Computed values

## low-density amorphous structure of InGaZnO4 at 5.53 grams per cubic centimetre, O atom (bonded to 2 In and 1 Zn; to 3 In and 1 Zn without the defect; 3.00 Å from the defect) at an O vacancy (charge +2; the missing O was bonded to 2 In and 1 Zn; nearest metals Zn at 2.8 Å, In at 2.9 Å, Zn at 3.2 Å, In at 3.3 Å and Ga at 3.6 Å)
HSE06 on r²SCAN geometries results
remark: such values missed their lab check; a learned potential made the glass
electric quadrupole coupling constant C_Q of the O-17 nucleus: 4.98 MHz

## C at the Σ7 (0001) twist GB in hcp Ru, one solute atom per 1.33 nm²
GGA-PBEsol results
remark: only its sign in r2SCAN was checked against measurements
solute-induced change in the work of separation per solute atom in the Rice-Wang model, lowest-energy site on either fracture surface (negative = embrittling): -0.21 eV

## SiH3N(C(CH3)(NCH3))(CH3) fragment on Ni–Si-terminated NiSi (111)
rev-vdW-DF2 results
remark: some starts fell apart, so it may be short-lived
minimum bond length from adsorbed-species nitrogen to surface silicon: 1.80 Å
minimum bond length from adsorbed-species carbon to surface silicon: 2.00 Å
minimum bond length from adsorbed-species silicon to surface nickel: 2.43 Å
shortest Si-Si bond length at the adsorbate/surface interface: 2.81 Å
minimum bond length from adsorbed-species hydrogen to surface nickel: 1.61 Å
longest C-N bond length in the adsorbate: 1.56 Å

## amorphous SiO2 with 4.1×10¹⁴ OH/cm², reaction O-H* + MoOF4 → O-MoOF3* + HF, 1.45 nm² cell
optB88-vdW//r²SCAN+rVV10 results
remark: r2SCAN+rVV10 missed its lab check on barriers; one patch of a glass that a learned potential made; the slab has a lower form
transition-state energy relative to the adsorbed state: 0.44 eV
transition-state level, with the zero of energy at the separated reactants: -0.54 eV

## hydroxylated m-HfO2(-111) with 2.3 terminal and 2.3 bridging OH groups per nm², band of the antisymmetric Hf-O stretch of O bonded to three Hf (mixed with the skeletal bend at Hf bonded to Cl and six O; one mode per cell) at the reacting site before the step O-H* + O-HfCl3* → (O)2HfCl2* + HCl (earlier: HfCl4 binds at O-H and loses Cl as HCl), 1.3 nm² cell
GGA-PBEsol results
remark: such values missed their lab check in r2SCAN+rVV10
harmonic frequency: 654 cm^-1

## HF-covered Si(111):H (one H atop each top-layer Si atom, 1.7 adsorbed HF per nm²), 1.15 nm² cell
r²SCAN+rVV10 results
remark: a rebuilt layer, which a real surface needn't reach
⟨q_Bader⟩, added F, CN_Si = 1: -0.87 e
average F–Si bond length of added F bonded to 1 Si: 1.593 Å

## a-GaZnO (Ga:Zn = 1:5), Zn atom (bonded to 4 O at 1.94 to 2.15 Å), defect-free, quenched sample 1
LAK on r²SCAN geometries results
remark: such values missed their lab check; a learned potential made the glass
⁶⁷Zn quadrupole coupling constant (C_Q): 21.2 MHz

## adsorbate-free Cu (111) facet, Al atom (bonded to 3 C, and to 3 Cu of the surface) of intact adsorbed AlEt3, coverage 1.14 per nm²
RPBE ΔSCF on r²SCAN+rVV10 geometries results
remark: not checked against measurements
core-level Al 2p3/2 binding-energy shift (relative to Al bonded to 3 C in gaseous AlEt3, after adding the adsorbate-free surface's work function): -1.92 eV

## oxygen vacancy close to the Si(001)–SiO2 interface in structural model 2, 1.4 Å into the amorphous SiO2 from interface 1, total charge 0, reaction: Si-Si + H2O → Si-OH + H-Si
r²SCAN+rVV10 results
remark: one path at one site in one model; not checked against measurements
transition-state energy, E_TS, with the bare neutral site and H2O in the gas phase as the energy zero: 1.01 eV
energy of the final state with respect to the neutral site plus free H2O: -1.26 eV

## GaN in P63mc, I2 stacking fault on (0001), under 3% tensile strain along the plane's normal, counting the work against that constant stress
r²SCAN results
excess volume per unit fault area, ΔV/A: 0.008 Å
−eΔφ across the fault, going toward the cation face (φ = electrostatic potential): -0.132 eV

## H3PO4-mediated Si–O bond hydrolysis in Si(OSiH3)2(OH)–OSiH3 (SiO2 cluster model) in water, 3 further explicit waters, etchant at 1 mol/L, associative path
PBE0-D3(BJ)/SMD//B3LYP-D4 results
remark: this method missed its lab check; the change with temperature is unreliable
log10 k (Eyring, per bond, k in s⁻¹, 80 °C, 1 M etchant): 1.1
log10 k (Eyring, per bond, k in s⁻¹, 160 °C, 1 M etchant): 1.1

## beta-trisilicon tetranitride, Sc dopant on a Si site (Sc_Si)
DD-RSH-CAM results
remark: less sure for a partly filled d or f shell; a lower state may be missing; this method missed its lab check
E(0/−1) - E_VBM: 1.30 eV
E_CBM - E(0/−1): 5.58 eV

## polar orthorhombic (Pca21) Hf0.5Zr0.5O2 with Be on 3.12% of the cation sites and compensating vacancies on 1.56% of the O sites, stress-free, one quasi-random Zr16Hf15BeO63 cell, lowest unconstrained path found for polarization reversal in 32 formula units
HSE06 on r²SCAN+rVV10 geometries results
calculated band gap E_g (at the transition state): 5.52 eV

## clean TiN (100) facet, reaction MoCl5 → MoCl4* + Cl* at a full inhibitor layer of pivalic acid (bound by tBuCOOH → C5H9O2* + ½ H2; 3.9 per nm²), less one molecule per cell,, 1.78 nm² cell
r²SCAN+rVV10 results
r‡(Mo–Cl) for the reacting atoms: 2.88 Å
r‡(Cl–Ti) for the reacting atoms: 3.00 Å

## Rh bulk in Fm-3m, etch reaction Rh(s) + 2 HCl(g) + 2 PMe3(g) → RhCl2(PMe3)2(g) + H2(g)
RPBE//r²SCAN+rVV10 results
remark: only r2SCAN+rVV10 has a lab check's verdict
overall energy of reaction per atom etched: -1.08 eV